Simulation summary

Crystal  Space group  System  Method  Remark  Result
RuLaC$_2$  P4$_1$, #76  -  vdW-DF  doubtful: it includes the strain energy of another functional's geometry  relative total energy (Cmcm phase taken as zero) 8.67 meV atom⁻¹
Nb$_3$Si$_2$  P4/mbm, #127  (100) in-plane biaxial strain of +0.8%  r2SCAN  -  c-axis length 3.531 Å; crystallographic density D$_x$ 6.947 g/cm^3; ⟨d$_{NN}$⟩ 2.541 Å; shortest bond length from Nb to its first coordination sphere 2.603 Å; largest Nb–ligand distance in the first coordination shell 2.700 Å; strain along the (100) plane normal -0.569 %
TiTa3C3Si  R3m  -  MACE-MPA-0 (machine-learned potential)  -  Hill shear modulus 74.99 GPa; aggregate Young's modulus Y (VRH) 200.9 GPa; single-crystal elastic constant C11 378.8 GPa; single-crystal elastic constant C12 136.1 GPa; single-crystal elastic constant C13 146.2 GPa; single-crystal elastic constant C33 277.6 GPa
GaAl$_5$NP$_3$As$_2$  Pm, #6  -  GFN1-xTB (tight binding)  -  Debye temperature from elastic constants 394.3 K
ordered SrAgBiSe$_{1.5}$S$_{1.5}$  Pm, #6  -  r2SCAN  -  electron band mass 0.32 m_0
AuCsSe$_2$  P4/mbm, #127  at a pressure of 1 GPa  PBEsol  -  hole effective mass (harmonic mean over directions) 0.872 m_0
BaNa$_4$As$_2$  R-3m, #166  (10-10) in-plane biaxial strain of +1%  HLE16  -  electron band mass 0.18 m_0
ordered NiS$_{0.5}$Se$_{0.5}$  P-4m2, #115  in the unit cell of Pt$_2$SSe  r2SCAN  doubtful  magnetic moment 0.18 μB/atom
Mn$_3$N$_2$  I4/mmm, #139  (001) in-plane biaxial strain of -1%  PBEsol  not the ground state  E(ε) − E(0) 2.761 meV atom⁻¹; half-trace of the in-plane stress tensor (compression negative) -4.636 GPa
Pd$_5$Mn$_3$  P4/mmm, #123  FM spin arrangement  BEEF-vdW  -  magnetic moment 1.71 μB/atom
ordered Cs$_{1.5}$Rb$_{1.5}$Bi  P3m1, #156  -  r2SCAN  -  atomic volume 55.2 Å³ per atom
GaCu$_6$Sb  Pmm2, #25  at a pressure of 5 GPa  r²SCAN+D3(BJ)  -  average DOS within approximately ±0.2 eV of the Fermi level 0.252 states/eV per atom